crystal  symmetry  system  theory  remark  surface energy per unit area [J/m^2]
Co₃Ni₂Si₅  P4/mmm, no. 123  (110)-oriented surface, 3.9 Å film  HSE06  doubtful: it includes the strain energy of another functional's geometry  1.01
FeRh2Sn  I4/mmm  (100) surface, 6.1 Å film  SOGGA  doubtful: it includes the strain energy of another functional's geometry  2.09
Ni₄Au₂Sn₇  C2/m, no. 12  (001)-oriented surface, 8.2 Å film  r²SCAN+rVV10  doubtful: it includes the strain energy of another functional's geometry  1.26
SrRuRhP₂  I4̄m2, no. 119  (100)-oriented surface, 7.9 Å film  vdW-DF3-opt2  doubtful: it includes the strain energy of another functional's geometry  1.58
NbRhCuIn  F4̄3m, no. 216  (110)-oriented surface, 11.1 Å film  HISS  doubtful: it includes the strain energy of another functional's geometry  1.99
Ru₃CuAl₂  P3̄m1, no. 164  (101̄0)-oriented surface, 10.9 Å film  r²SCAN+D3(BJ)-ATM  doubtful: it includes the strain energy of another functional's geometry  2.70
ordered PbSnSe₀.₅Te₁.₅  R3̄m, no. 166  (101̄0)-oriented surface, 5.1 Å film  PET-OMat-S (machine-learned potential)  -  0.17
KO₃I  P2₁/m, no. 11  (010)-oriented surface, 12.7 Å film  PBEsol  -  0.16